MgGeO3, (110) film, about 8 Å thick; PBEsol; conduction band minimum below the vacuum level 4.26 eV
Sc4IrCu2Al in R-3m, (10-10) surface, 6.6 Å film; HISS; computed E$_g$ 0.00 eV